[HSE06+SOC] CuRb₂S₄Ta in Fddd, electron carriers: Seebeck coefficient at 900 K (doping 1e+18 per cm³) = -759 μV/K, Seebeck coefficient at 900 K (doping 1e+19 per cm³) = -560 μV/K, Seebeck coefficient at 900 K (doping 1e+20 per cm³) = -362 μV/K, Seebeck coefficient at 900 K (doping 1e+21 per cm³) = -161 μV/K
[r2SCAN] Al₄O₇Sn in Pmn2₁, at 600 K: median free path (heat carriers) = 34 nm, median speed (heat carriers) = 2.8 km/s, median lifetime (heat carriers) = 11 ps
[r2SCAN and r2SCAN+rVV10] lizardite-1T (H₄Mg₃O₉Si₂): largest Pockels coefficient = 2.28 pm/V, largest n3r = 8.69 pm/V, largest n3r over the permittivity along the field = 2.15 pm/V
[r2SCAN] Ca₄Nb₂O₉ in P2₁/c: vibrational free energy (50 K) = 62 meV/atom, vibrational free energy (100 K) = 61 meV/atom, vibrational free energy (200 K) = 52 meV/atom, vibrational free energy (298 K) = 35 meV/atom, vibrational free energy (600 K) = -53 meV/atom, vibrational free energy (1000 K) = -227 meV/atom
[r2SCAN] LaO₂₄Y₁₅ in C2: strongest Raman line = 367 cm-1, strongest Raman line percent of area = 21, strongest Raman line efficiency = 46 ×10⁻⁹ per cm per sr, total Raman efficiency = 220 ×10⁻⁹ per cm per sr, mean electronic permittivity = 3.77
[r2SCAN] stannite copper cadmium tin selenide: thermal expansion at 300 K (a) = 10.1 ppm/K, thermal expansion at 300 K (b) = 10.1 ppm/K, thermal expansion at 300 K (c) = 7.6 ppm/K
[r2SCAN+U and HSE06] Dy₂O₅V in P2₁/c: strongest infrared line = 702 cm-1, strongest infrared line's intensity = 1548 km/mol, total infrared intensity = 7962 km/mol, highest polar longitudinal frequency = 862 cm-1
[r2SCAN+SOC] ordered In₀.₇₅Ga₀.₂₅P in P4̄3m, electron carriers: Seebeck coefficient at 600 K (doping 1e+18 per cm³) = -309 μV/K, Seebeck coefficient at 600 K (doping 1e+19 per cm³) = -155 μV/K, Seebeck coefficient at 600 K (doping 1e+20 per cm³) = -75 μV/K
[r2SCAN] CNiY in P4₂/mmc: resistivity at 300 K (a) = 6.2 μΩ cm, resistivity at 300 K (c) = 100 μΩ cm
[r2SCAN] CaCr₂O₈Sr in I4̄m2: largest shear thickness coupling k2 = 0.7 %, largest clamped film e31f = 0.16 C/m², largest harvesting figure = 0.36 GPa
[r2SCAN+U] AsBiNiO₅ in P1̄, at 300 K: frequency below which heat is carried in 100 nm grains (50%) = 53 cm-1, frequency below which heat is carried in 100 nm grains (90%) = 182 cm-1
[r2SCAN+U] ZnFeF5·2H2O in Imma: mean on site force constant (Zn) = 166 N/m, mean on site force constant (Fe) = 340 N/m, mean on site force constant (O) = 606 N/m, mean on site force constant (H) = 278 N/m, mean on site force constant (F) = 115 N/m